{"compound": "cubic MgIrCuZn", "space_group": "F-43m, No. 216", "method": "r²SCAN", "mean Bader atomic volume of magnesium [Å^3]": 5.0, "mean Bader atomic volume of iridium [Å^3]": 24.3, "mean Bader atomic volume of copper [Å^3]": 14.2, "mean Bader atomic volume of zinc [Å^3]": 11.9}
{"compound": "C14H9Fe2O7PS2", "space_group": "P-1", "method": "r²SCAN+rVV10", "mean Bader atomic volume of iron [Å^3]": 9.6, "mean Bader atomic volume of hydrogen [Å^3]": 5.9, "mean Bader atomic volume of carbon [Å^3]": 11.0, "mean Bader atomic volume of phosphorus [Å^3]": 4.9, "mean Bader atomic volume of oxygen [Å^3]": 19.6, "mean Bader atomic volume of sulfur [Å^3]": 24.2}
{"compound": "monoclinic K2NpTe3", "space_group": "C2/m, No. 12", "method": "r²SCAN+rVV10", "mean Bader atomic volume of potassium [Å^3]": 22.5, "mean Bader atomic volume of neptunium [Å^3]": 22.8, "mean Bader atomic volume of tellurium [Å^3]": 52.0}
{"compound": "cubic Cs4PbSn3Cl12", "space_group": "Im-3m, No. 229", "method": "r²SCAN+rVV10", "mean Bader atomic volume of cesium [Å^3]": 42.4, "mean Bader atomic volume of lead [Å^3]": 22.6, "mean Bader atomic volume of tin [Å^3]": 20.7, "mean Bader atomic volume of chlorine [Å^3]": 35.3}
{"compound": "orthorhombic Ca3Ni2Al2", "space_group": "Pbcm, No. 57", "method": "r²SCAN", "mean Bader atomic volume of calcium [Å^3]": 15.4, "mean Bader atomic volume of nickel [Å^3]": 28.5, "mean Bader atomic volume of aluminum [Å^3]": 24.8}
{"compound": "tetragonal ScTiCo", "space_group": "P4/nmm, No. 129", "method": "r²SCAN", "mean Bader atomic volume of scandium [Å^3]": 13.1, "mean Bader atomic volume of titanium [Å^3]": 11.7, "mean Bader atomic volume of cobalt [Å^3]": 26.2}
{"compound": "tetragonal Rh2CrSb", "space_group": "I4/mmm, No. 139", "method": "r²SCAN", "mean Bader atomic volume of rhodium [Å^3]": 16.7, "mean Bader atomic volume of chromium [Å^3]": 10.5, "mean Bader atomic volume of antimony [Å^3]": 17.1}
{"compound": "orthorhombic In2S3", "space_group": "Cmc21, No. 36", "method": "r²SCAN+rVV10", "mean Bader atomic volume of indium [Å^3]": 17.0, "mean Bader atomic volume of sulfur [Å^3]": 28.4}
{"compound": "Dy2CdTe4", "space_group": "Fd-3m", "method": "r²SCAN+rVV10", "mean Bader atomic volume of dysprosium [Å^3]": 17.8, "mean Bader atomic volume of cadmium [Å^3]": 24.6, "mean Bader atomic volume of tellurium [Å^3]": 46.0}
{"compound": "rhombohedral Ag2TiI6O18", "space_group": "R-3, No. 148", "method": "r²SCAN", "mean Bader atomic volume of silver [Å^3]": 19.9, "mean Bader atomic volume of titanium [Å^3]": 6.8, "mean Bader atomic volume of iodine [Å^3]": 15.8, "mean Bader atomic volume of oxygen [Å^3]": 13.8}
{"compound": "PbSe2O5", "space_group": "P21/c", "method": "r²SCAN", "mean Bader atomic volume of lead [Å^3]": 23.1, "mean Bader atomic volume of selenium [Å^3]": 15.0, "mean Bader atomic volume of oxygen [Å^3]": 15.1}
{"compound": "Ag5PSe4Cl2", "space_group": "Amm2", "method": "r²SCAN", "mean Bader atomic volume of silver [Å^3]": 21.2, "mean Bader atomic volume of phosphorus [Å^3]": 15.3, "mean Bader atomic volume of selenium [Å^3]": 27.4, "mean Bader atomic volume of chlorine [Å^3]": 26.2}
{"compound": "tetragonal BaPdIn2Sn", "space_group": "I4mm, No. 107", "method": "r²SCAN", "mean Bader atomic volume of barium [Å^3]": 27.8, "mean Bader atomic volume of palladium [Å^3]": 25.4, "mean Bader atomic volume of indium [Å^3]": 25.2, "mean Bader atomic volume of tin [Å^3]": 32.1}
{"compound": "rhombohedral Y3Rh8Pt", "space_group": "R-3m, No. 166", "method": "r²SCAN", "mean Bader atomic volume of yttrium [Å^3]": 14.6, "mean Bader atomic volume of rhodium [Å^3]": 17.7, "mean Bader atomic volume of platinum [Å^3]": 21.6}
{"compound": "Rb4Ce3TbS8", "space_group": "R-3m", "method": "r²SCAN+rVV10", "mean Bader atomic volume of rubidium [Å^3]": 28.0, "mean Bader atomic volume of cerium [Å^3]": 20.7, "mean Bader atomic volume of terbium [Å^3]": 16.7, "mean Bader atomic volume of sulfur [Å^3]": 34.2}
{"compound": "Y3ZnGa2", "space_group": "P-3m1", "method": "r²SCAN", "mean Bader atomic volume of yttrium [Å^3]": 17.3, "mean Bader atomic volume of zinc [Å^3]": 25.4, "mean Bader atomic volume of gallium [Å^3]": 29.1}
{"compound": "Rb2AsI5", "space_group": "I4mm", "method": "r²SCAN+rVV10", "mean Bader atomic volume of rubidium [Å^3]": 31.3, "mean Bader atomic volume of arsenic [Å^3]": 21.1, "mean Bader atomic volume of iodine [Å^3]": 50.6}
{"compound": "orthorhombic Y11Cu4In9", "space_group": "Cmmm, No. 65", "method": "r²SCAN", "mean Bader atomic volume of yttrium [Å^3]": 17.7, "mean Bader atomic volume of copper [Å^3]": 23.0, "mean Bader atomic volume of indium [Å^3]": 32.7}
{"compound": "YRhIn4Ga", "space_group": "P4/mmm", "method": "r²SCAN", "mean Bader atomic volume of yttrium [Å^3]": 16.5, "mean Bader atomic volume of rhodium [Å^3]": 21.1, "mean Bader atomic volume of indium [Å^3]": 23.0, "mean Bader atomic volume of gallium [Å^3]": 23.8}
{"compound": "triclinic CuI3", "space_group": "P-1, No. 2", "method": "r²SCAN+rVV10", "mean Bader atomic volume of copper [Å^3]": 14.0, "mean Bader atomic volume of iodine [Å^3]": 40.4}
{"compound": "trigonal CdSb2O6", "space_group": "P-31m, No. 162", "method": "r²SCAN", "mean Bader atomic volume of cadmium [Å^3]": 14.8, "mean Bader atomic volume of antimony [Å^3]": 9.0, "mean Bader atomic volume of oxygen [Å^3]": 13.8}
{"compound": "tetragonal CeFeGe3", "space_group": "I4mm, No. 107", "method": "r²SCAN", "mean Bader atomic volume of cerium [Å^3]": 20.5, "mean Bader atomic volume of iron [Å^3]": 13.8, "mean Bader atomic volume of germanium [Å^3]": 19.5}
{"compound": "monoclinic Cs3SrPu2O9", "space_group": "Cm, No. 8", "method": "r²SCAN+U", "mean Bader atomic volume of cesium [Å^3]": 30.0, "mean Bader atomic volume of strontium [Å^3]": 17.3, "mean Bader atomic volume of plutonium [Å^3]": 13.9, "mean Bader atomic volume of oxygen [Å^3]": 14.8}
{"compound": "monoclinic Fe2Pd8Sb", "space_group": "C2/m, No. 12", "method": "r²SCAN", "mean Bader atomic volume of iron [Å^3]": 10.7, "mean Bader atomic volume of palladium [Å^3]": 15.9, "mean Bader atomic volume of antimony [Å^3]": 17.1}